DFT results

Calculations on an O atom (bonded to 2 Ga and 2 Zn; to 2 Ga and 1 Zn without the defect; 2.63 Å from the defect) at interstitial H (charge -1; as H on metal; nearest metals Zn at 1.5 Å, Ga at 2.5 Å, Ga at 2.7 Å, In at 2.9 Å and Ga at 3.0 Å) in InGaZnO4 (amorphous, quench rate = 3 K/ps) with HSE06 on r2SCAN geometries (remark: such values missed their lab check; a learned potential made the glass; usually not the lowest form at this charge; includes a lasting rearrangement of the glass) yield an oxygen-17 quadrupolar coupling C_Q of 2.61 MHz.

Calculations on an O atom (bonded to 1 Ga and 3 Zn; 2.94 Å from the defect) at an O vacancy holding one H (charge -1; as H on metal; the missing O was bonded to 1 In and 2 Zn; nearest metals Zn at 1.6 Å, Zn at 1.9 Å, In at 2.0 Å, Zn at 3.0 Å and Zn at 3.1 Å) in a-InGaZnO (In:Ga:Zn = 1:1:2) with r2SCAN meta-GGA (remark: such values missed their lab check; a learned potential made the glass; it may ionize in a larger cell; metals trap two of the electrons, and in HSE06 such forms are almost never as stable as charge +1) yield an oxygen-17 quadrupolar coupling C_Q of -1.12 MHz and a η (EFG) of 0.50.

With HSE06 on r2SCAN geometries, we obtain for an O atom (bonded to 2 In and 1 Ga; 3.97 Å from the defect) at interstitial H (charge +1; as a hydroxyl; nearest metals In at 2.5 Å, Ga at 2.7 Å, In at 2.7 Å, In at 2.8 Å and In at 3.1 Å) in a-InGaZnO (In:Ga:Zn = 2:1:1) (remark: such values missed their lab check; a learned potential made the glass) an oxygen-17 quadrupolar coupling C_Q of 5.36 MHz.

With HSE06 on r2SCAN geometries, we obtain for an O atom (bonded to 2 In, 1 Ga and 1 Zn; 3.44 Å from the defect) at an O vacancy (charge +2; the missing O was bonded to 2 In and 1 Zn; nearest metals Zn at 2.0 Å, In at 2.4 Å, In at 2.6 Å, In at 3.1 Å and Zn at 3.1 Å) in amorphous In-Ga-Zn oxide (In:Ga:Zn = 4:2:3) (remark: such values missed their lab check; a learned potential made the glass) an oxygen-17 quadrupolar coupling C_Q of -2.71 MHz.

With HSE06 on r2SCAN geometries, we obtain for an O atom (bonded to 3 In and 1 Zn; 2.82 Å from the defect) at an O vacancy holding one H (charge -1; as H on metal; the missing O was bonded to 1 In and 2 Ga; nearest metals Zn at 1.7 Å, In at 1.8 Å, In at 2.3 Å, In at 2.4 Å and Ga at 3.5 Å) in a-InGaZnO (In:Ga:Zn = 4:1:1) (remark: such values missed their lab check; a learned potential made the glass; metals trap two of the electrons, and in HSE06 such forms are almost never as stable as charge +1) an oxygen-17 quadrupolar coupling C_Q of 4.12 MHz.

Calculations on an O atom (bonded to 3 Ga; 2.45 Å from the defect) at an O vacancy holding two H (charge 0; as two H on metals; the missing O was bonded to 2 Ga and 1 Zn; nearest metals Ga at 1.8 Å, Zn at 1.9 Å, Ga at 2.2 Å, Zn at 3.2 Å and Ga at 3.2 Å) in a-GaZnO (Ga:Zn = 1:1) with LAK on r2SCAN geometries (remark: such values missed their lab check; a learned potential made the glass) yield an oxygen-17 quadrupolar coupling C_Q of 6.00 MHz.

With r2SCAN meta-GGA, we obtain for an O atom (bonded to 1 Ga and 3 Zn at 1.90 to 2.02 Å) in a-GaZnO (Ga:Zn = 1:5) (sample 2, generated by quenching, no defect introduced) (remark: such values missed their lab check; a learned potential made the glass) an oxygen-17 quadrupolar coupling C_Q of 1.38 MHz and a η (EFG) of 0.89.

With LAK on r2SCAN geometries, we obtain for an O atom (bonded to 3 In and 1 Ga; to 2 In and 1 Ga without the defect; 3.52 Å from the defect) at interstitial H (charge -1; as a hydroxyl; nearest metals In at 2.7 Å, In at 2.7 Å, In at 2.7 Å, Ga at 2.8 Å and In at 3.2 Å) in a-InGaO (In:Ga = 3:1) (remark: such values missed their lab check; a learned potential made the glass; metals trap two of the electrons, and in HSE06 such forms are almost never as stable as charge +1; includes a lasting rearrangement of the glass) an oxygen-17 quadrupolar coupling C_Q of -3.87 MHz.

With HSE06 on r2SCAN geometries, we obtain for an O atom (bonded to 1 In and 2 Ga; 2.62 Å from the defect) at interstitial H (charge +1; as a hydroxyl; nearest metals Ga at 2.4 Å, Ga at 2.5 Å, Ga at 2.6 Å, Ga at 2.6 Å and In at 2.7 Å) in a-InGaZnO (In:Ga:Zn = 1:4:1) (remark: such values missed their lab check; a learned potential made the glass) an oxygen-17 quadrupolar coupling C_Q of 5.33 MHz.

Calculations on an O atom (bonded to 2 In and 1 Ga at 1.85 to 2.21 Å) in a-InGaZnO (In:Ga:Zn = 2:3:1) (sample 1, generated by quenching, no defect introduced) with r2SCAN with semicore states (remark: such values missed their lab check; a learned potential made the glass) yield an oxygen-17 quadrupolar coupling C_Q of -4.28 MHz.

With LAK on r2SCAN geometries, we obtain for an O atom (bonded to 2 In, 1 Ga and 1 Zn; 2.85 Å from the defect) at interstitial H (charge -1; as H on metal; nearest metals Ga at 1.8 Å, In at 2.0 Å, In at 2.7 Å, In at 3.0 Å and Ga at 3.0 Å) in a-InGaZnO (In:Ga:Zn = 2:2:1) (remark: such values missed their lab check; a learned potential made the glass; usually not the lowest form at this charge) an oxygen-17 quadrupolar coupling C_Q of 3.81 MHz.

Calculations on an O atom (bonded to 2 In and 2 Zn; 3.37 Å from the defect) at an O vacancy (charge 0; the missing O was bonded to 1 In and 3 Zn; nearest metals In at 1.5 Å, Zn at 1.8 Å, Zn at 1.9 Å, Zn at 2.6 Å and Zn at 3.0 Å) in a-InGaZnO (In:Ga:Zn = 5:1:6) with LAK on r2SCAN geometries (remark: such values missed their lab check; a learned potential made the glass) yield an oxygen-17 quadrupolar coupling C_Q of 2.51 MHz.

Calculations on an O atom (of a hydroxyl; neighbours In at 2.21 Å (which has 6 O), In at 2.25 Å (5 O), In at 2.37 Å (6 O); H at 1.000 Å; 1.0 Å from the defect) at interstitial H (charge +1; as a hydroxyl; nearest metals Zn at 2.3 Å, In at 2.6 Å, In at 2.7 Å, In at 2.8 Å and In at 2.9 Å) in a-InGaZnO (In:Ga:Zn = 5:1:3) with HSE06 on r2SCAN geometries (remark: such values missed their lab check; a learned potential made the glass) yield an oxygen-17 quadrupolar coupling C_Q of -4.05 MHz and a η (EFG) of 0.26.

Calculations on an O atom (bonded to 1 In and 2 Zn; to 2 In and 1 Zn without the defect; 3.48 Å from the defect) at an O vacancy holding one H (charge -1; as H on metal; the missing O was bonded to 1 Ga and 3 Zn; nearest metals Zn at 1.7 Å, Zn at 1.8 Å, Zn at 2.3 Å, Ga at 2.8 Å and In at 3.5 Å) in amorphous In-Ga-Zn oxide (In:Ga:Zn = 1:2:1) with LAK on r2SCAN geometries (remark: such values missed their lab check; a learned potential made the glass; metals trap two of the electrons, and in HSE06 such forms are almost never as stable as charge +1) yield an oxygen-17 quadrupolar coupling C_Q of 5.44 MHz.

Calculations on an O atom (bonded to 1 Ga and 3 Zn at 1.91 to 2.02 Å) in a-InGaZnO (In:Ga:Zn = 3:1:2) (sample 1, generated by quenching, no defect introduced) with LAK on r2SCAN geometries (remark: such values missed their lab check; a learned potential made the glass) yield an oxygen-17 quadrupolar coupling C_Q of -1.86 MHz.

Calculations on an O atom (bonded to 1 In and 2 Ga; 3.10 Å from the defect) at an O vacancy (charge 0; the missing O was bonded to 4 Ga; nearest metals Ga at 1.3 Å, Ga at 1.6 Å, Ga at 2.3 Å, Ga at 2.3 Å and Ga at 3.4 Å) in a-InGaO (In:Ga = 1:5) with LAK on r2SCAN geometries (remark: such values missed their lab check; a learned potential made the glass) yield an oxygen-17 quadrupolar coupling C_Q of 5.14 MHz.

Calculations on an O atom (bonded to 4 Zn; 3.68 Å from the defect) at an O vacancy holding two H (charge +2; as one H on metal and a hydroxyl; the missing O was bonded to 2 In and 2 Zn; nearest metals Zn at 1.8 Å, Zn at 2.3 Å, In at 2.5 Å, In at 2.6 Å and Zn at 2.8 Å) in a-InZnO (In:Zn = 1:3) with LAK on r2SCAN geometries (remark: such values missed their lab check; a learned potential made the glass) yield an oxygen-17 quadrupolar coupling C_Q of 1.55 MHz.

Calculations on an O atom (neighbours Ga at 1.79 Å (which has 4 O), Ga at 1.82 Å (5 O); 3.53 Å from the defect) at an O vacancy holding one H (charge -1; as H on metal; the missing O was bonded to 2 Ga and 2 Zn; nearest metals Ga at 1.1 Å, Ga at 1.7 Å, Zn at 2.5 Å, Ga at 3.2 Å and Zn at 3.4 Å) in a-GaZnO (Ga:Zn = 2:1) with r2SCAN meta-GGA (remark: such values missed their lab check; a learned potential made the glass; metals trap two of the electrons, and in HSE06 such forms are almost never as stable as charge +1; includes a lasting rearrangement of the glass) yield an oxygen-17 quadrupolar coupling C_Q of -4.63 MHz and a η (EFG) of 0.77.

Calculations on an O atom (bonded to 2 In and 1 Zn; 2.04 Å from the defect) at an O vacancy holding two H (charge +2; as one H on metal and a hydroxyl; the missing O was bonded to 4 In; nearest metals In at 2.1 Å, In at 2.2 Å, In at 2.7 Å, In at 3.1 Å and In at 3.5 Å) in amorphous In-Zn oxide (In:Zn = 2:1) with r2SCAN meta-GGA (remark: such values missed their lab check; a learned potential made the glass; the sign means little, as η is near 1) yield an oxygen-17 quadrupolar coupling C_Q of 4.35 MHz and a η (EFG) of 0.97.

With HSE06 on r2SCAN geometries, we obtain for an O atom (bonded to 4 In; 3.10 Å from the defect) at interstitial H (charge -1; as a hydroxyl; nearest metals In at 2.6 Å, In at 2.7 Å, In at 3.0 Å, In at 3.1 Å and In at 3.2 Å) in In2O3 (amorphous) (remark: such values missed their lab check; a learned potential made the glass; it may ionize in a larger cell; metals trap two of the electrons, and in HSE06 such forms are almost never as stable as charge +1; includes a lasting rearrangement of the glass) an oxygen-17 quadrupolar coupling C_Q of 2.46 MHz.

Calculations on an O atom (bonded to 3 In and 1 Ga; 3.31 Å from the defect) at an O vacancy holding two H (charge 0; as two H on metals; the missing O was bonded to 1 In and 2 Ga; nearest metals Ga at 1.9 Å, Ga at 2.0 Å, In at 2.2 Å, In at 3.2 Å and Ga at 3.2 Å) in a-InGaO (In:Ga = 1:1) with LAK on r2SCAN geometries (remark: such values missed their lab check; a learned potential made the glass) yield an oxygen-17 quadrupolar coupling C_Q of -1.91 MHz.

Calculations on an O atom (bonded to 3 Ga at 1.80 to 2.08 Å) in amorphous Ga2O3 (defect-free, quenched sample 1) with r2SCAN meta-GGA (remark: such values missed their lab check; a learned potential made the glass) yield an oxygen-17 quadrupolar coupling C_Q of -4.03 MHz and a η (EFG) of 0.76.

With r2SCAN with semicore states, we obtain for an O atom (bonded to 3 In and 1 Zn at 1.93 to 2.27 Å) in a-InGaZnO (In:Ga:Zn = 3:2:1) (sample 1, generated by quenching, no defect introduced) (remark: such values missed their lab check; a learned potential made the glass) an oxygen-17 quadrupolar coupling C_Q of 1.82 MHz.

Calculations on an O atom (neighbours Zn at 1.91 Å (which has 4 O), Zn at 1.92 Å (4 O), Zn at 2.02 Å (4 O), Zn at 2.16 Å (4 O); 2.51 Å from the defect) at an O vacancy holding two H (charge 0; as two H on metals; the missing O was bonded to 1 Ga and 3 Zn; nearest metals Ga at 1.9 Å, Zn at 2.0 Å, Zn at 2.0 Å, Zn at 2.3 Å and Ga at 3.4 Å) in a-InGaZnO (In:Ga:Zn = 1:3:6) with LAK on r2SCAN geometries (remark: such values missed their lab check; a learned potential made the glass; the sign means little, as η is near 1) yield an oxygen-17 quadrupolar coupling C_Q of -2.44 MHz and a η (EFG) of 0.91.